Simulation summary

Q: What does r2SCAN+SOC give for the point defect Nb<sub>Ta</sub><sup>0</sup> in C<sub>4</sub>NbTaTi<sub>2</sub> (Pmmm) (32 atoms per supercell)?
A: The electronic density of states near the Fermi level (within about 0.4 eV) is 0.268 states/eV per atom.

Q: What does PBEsol give for Hf substituting for Ru in hcp Ru (P63/mmc) (1 in 36)?
A: The electronic density of states near the Fermi level (within about 0.4 eV) is 0.824 states/eV per atom.

Q: What does LDA give for the point defect Se<sub>Sn</sub><sup>0</sup> (site 2 of 2) in S<sub>3</sub>Se<sub>3</sub>Sn<sub>2</sub>Ta (P3m1) (36 atoms per supercell)?
A: The electronic density of states near the Fermi level (within about 0.4 eV) is 0.246 states/eV per atom.

Task: estimate the r2SCAN result for Se substituting for Te in Co2PtTe4 (I41/amd) (1 in 16).
Answer: electronic density of states near the Fermi level (within about 0.4 eV) 0.413 states/eV per atom

Task: estimate the r2SCAN result for a neutral Co-on-Al antisite (site 1 of 7) in CoAl3 (P-1) (32-atom cell).
Answer: electronic density of states near the Fermi level (within about 0.4 eV) 0.311 states/eV per atom, spin polarization near the Fermi level -9.02 %, total spin moment per cell 3.004 μB and largest on-site spin moment 1.657 μB

Task: estimate the BEEF-vdW result for a neutral Ge vacancy (site 2 of 3) in ZrNi6Ge6 (P-31m) (39-atom cell).
Answer: electronic density of states near the Fermi level (within about 0.4 eV) 0.688 states/eV per atom

Q: What does vdW-DF3-opt2 give for HfSSe<sub>2</sub>TaTe (C2/m)?
A: The electronic density of states near the Fermi level (within about 0.4 eV) is 0.412 states/eV per atom.

Task: estimate the r2SCAN+rVV10 result for YCoSn (Pnma).
Answer: electronic density of states near the Fermi level (within about 0.4 eV) 0.656 states/eV per atom